transition-state theory on optB88-vdW//r2SCAN+rVV10 predicts that the reaction [C7H5O2]* + Ru(EtCp)2 → EtCp* + [C7H5O2]Ru(EtCp) (Ru(EtCp)2 = bis(ethylcyclopentadienyl)ruthenium) at a full inhibitor layer of benzoic acid (bound by PhCOOH + NH2* → C7H5O2* + NH3; 4.3 per nm²), less one molecule per cell, on amorphous Si3N4 with 4.3 NH2 and 4.3 NH per nm² (1.16 nm² cell, gas at 10 Pa) (remark: not checked against measurements; from a constrained structure, not a true saddle; its edge-sharing tetrahedra may be unusually reactive; one patch of a glass that a learned potential made; the final products' energy is unknown; the slab has a lower form; with estimated vibrations) has a log10 of the net rate per site in s⁻¹ at 150 °C, for this reaction in the absence of competing ones of -71.3, a log10 of the net rate per site in s⁻¹ at 250 °C, for this reaction in the absence of competing ones of -57.9 and a log10 of the net rate per site in s⁻¹ at 350 °C, for this reaction in the absence of competing ones of -48.8.
transition-state theory on optB88-vdW//r2SCAN+rVV10 gives the reaction AlEt3 → C6H14Al* + H* (by C-H scission; AlEt3 = triethylaluminium) at a full inhibitor layer of butanethiol (bound by BuSH → C4H9S* + ½ H2; 5.9 per nm²) on pristine Mo(110) (10 Pa gas pressure, 1.54 nm² cell) (remark: not checked against measurements; a structure isn't fully relaxed; from a constrained structure, not a true saddle; the final products' energy is unknown; the inhibitors move aside, over an unknown barrier; with estimated vibrations) a log10 of the net rate per site in s⁻¹ at 150 °C, for this reaction in the absence of competing ones of -33.1, a log10 of the net rate per site in s⁻¹ at 250 °C, for this reaction in the absence of competing ones of -27.3 and a log10 of the net rate per site in s⁻¹ at 350 °C, for this reaction in the absence of competing ones of -23.4.
transition-state theory on r2SCAN+rVV10 gives the reaction [C5H7O2]* + Ru(EtCp)(dmpd) → dmpd* + [C5H7O2]Ru(EtCp)* (Ru(EtCp)(dmpd) = (2,4-dimethylpentadienyl)(ethylcyclopentadienyl)ruthenium) at a full inhibitor layer of acetylacetone (enol) (bound by Hacac → C5H7O2* + ½ H2; 3.4 per nm²) on clean TiN(100) (10 Pa gas pressure, 1.78 nm² cell) (remark: not checked against measurements; from a constrained structure, not a true saddle; its electronic state is in doubt; the final products' energy is unknown; with estimated vibrations) a log10 of the net rate per site in s⁻¹ at 150 °C, for this reaction in the absence of competing ones of -72.7, a log10 of the net rate per site in s⁻¹ at 250 °C, for this reaction in the absence of competing ones of -59.1 and a log10 of the net rate per site in s⁻¹ at 350 °C, for this reaction in the absence of competing ones of -49.8.
transition-state theory on ωB97M-V//r2SCAN+rVV10 gives the reaction CoCp(CO)2 → Co(C5H5)(CO)* + CO (CoCp(CO)2 = dicarbonyl(cyclopentadienyl)cobalt) on amorphous SiO₂ with 4.1 OH per 100 Å² of surface (10 Pa gas pressure, 1.45 nm² cell) (remark: r2SCAN+rVV10 missed its lab check on sticking probabilities; one patch of a glass that a learned potential made; the slab has a lower form; with estimated vibrations) a log10 of the net rate per site in s⁻¹ at 150 °C, for this reaction in the absence of competing ones of -11.6, a log10 of the net rate per site in s⁻¹ at 250 °C, for this reaction in the absence of competing ones of -9.4, a log10 of the net rate per site in s⁻¹ at 350 °C, for this reaction in the absence of competing ones of -7.9 and a log10 of the net rate per site in s⁻¹ at 450 °C, for this reaction in the absence of competing ones of -6.8.
transition-state theory on HSE06-D3(BJ)//r2SCAN+rVV10 gives the reaction [C4H10O3P]H* + Hf(OtBu)4 → [C4H10O3P]Hf(OtBu)3* + tBuOH (Hf(OtBu)4 = tetrakis(tert-butoxo)hafnium) at a full inhibitor layer of butylphosphonic acid (bound by BuPO3H2 + OH* → PC4H10O3* + H2O; 3.3 per nm²) on amorphous HfO2 with 6.7 OH per nm² (1.19 nm² cell, gas at 10 Pa) (remark: not checked against measurements; crowded by its periodic images; one patch of a glass that a learned potential made; with estimated vibrations) a log10 of the net rate per site in s⁻¹ at 150 °C, for this reaction in the absence of competing ones of -12.7, a log10 of the net rate per site in s⁻¹ at 250 °C, for this reaction in the absence of competing ones of -11.6 and a log10 of the net rate per site in s⁻¹ at 350 °C, for this reaction in the absence of competing ones of -10.8.
transition-state theory on r2SCAN+rVV10 gives the reaction Ru(dmbd)(CO)3 → Ru(dmbd)(CO)2* + CO* (Ru(dmbd)(CO)3 = tricarbonyl(2,3-dimethylbutadiene)ruthenium) at a full inhibitor layer of 3-hexyne (bound by hexyne → C6H9* + ½ H2; 2.7 per nm²) on bare Cu(111) (1.48 nm² cell, gas at 10 Pa) (remark: not checked against measurements; the product can fall back, so it assumes a further step that takes 1 s; with estimated vibrations) a log10 of the net rate per site in s⁻¹ at 150 °C, for this reaction in the absence of competing ones of -20.0, a log10 of the net rate per site in s⁻¹ at 250 °C, for this reaction in the absence of competing ones of -19.1 and a log10 of the net rate per site in s⁻¹ at 350 °C, for this reaction in the absence of competing ones of -18.7.
transition-state theory on optB88-vdW//r2SCAN+rVV10 predicts that the reaction [C4H11O3P]* + Ru(PhEt)(Et-chd) → [C4H11O3P]Ru(PhEt)* + Et-chd (Ru(PhEt)(Et-chd) = (1-ethyl-1,4-cyclohexadiene)(ethylbenzene)ruthenium) at a full inhibitor layer of butylphosphonic acid (bound by BuPO3H2 → PC4H10O3* + ½ H2; 5.7 per nm²), less one molecule per cell, on bare Ru(0001) (1.57 nm² cell, gas at 10 Pa) (remark: not checked against measurements; from a constrained structure, not a true saddle; the final products' energy is unknown; the reference layer relaxed to a lower form; with estimated vibrations) has a log10 of the net rate per site in s⁻¹ at 150 °C, for this reaction in the absence of competing ones of -43.0, a log10 of the net rate per site in s⁻¹ at 250 °C, for this reaction in the absence of competing ones of -34.8 and a log10 of the net rate per site in s⁻¹ at 350 °C, for this reaction in the absence of competing ones of -29.2.
transition-state theory on optB88-vdW//r2SCAN+rVV10 gives the reaction O-[C2H5]* + MoCl5 → O-MoCl4* + [C2H5]Cl at a full inhibitor layer of iodoethane (bound by EtI + H* → C2H5* + HI; 4.5 per nm²), less one molecule per cell, on amorphous Al2O3 with 7.2 OH per nm² (1.11 nm² cell, gas at 10 Pa) (remark: not checked against measurements; one patch of a glass that a learned potential made; the slab has a lower form; with estimated vibrations) a log10 of the net rate per site in s⁻¹ at 250 °C, for this reaction in the absence of competing ones of -3.9, a log10 of the net rate per site in s⁻¹ at 400 °C, for this reaction in the absence of competing ones of -3.2 and a log10 of the net rate per site in s⁻¹ at 550 °C, for this reaction in the absence of competing ones of -2.7.